First-principles data

Formula & Symmetry & System & Functional & Work function φ [eV] \\
\hline
Nb-Ni-Ir compound NbNiIr & Pnma, No. 62 & (011) surface plane, no spin & r²SCAN & 4.8 \\